First-principles data

[r2SCAN molecular dynamics] Si(100)-(2×1), with one H on each dimer atom, then modified (H replaced by I: 0.8 per nm²), recoil ejection of I from the surface, kick along the outward normal to the I atom, which has 1 I-Si bond to the surface and is outermost, 1.18 nm² cell at 0 K, one trajectory after a recoil of 4.331 eV: net upward shift of the iodine atom 20.59 fs into the trajectory = 0.51 Å, net upward shift of the iodine atom 42.59 fs into the trajectory = 1.00 Å, net upward shift of the iodine atom 71.19 fs into the trajectory = 1.53 Å, net upward shift of the iodine atom 104.19 fs into the trajectory = 2.01 Å, net upward shift of the iodine atom 148.19 fs into the trajectory = 2.50 Å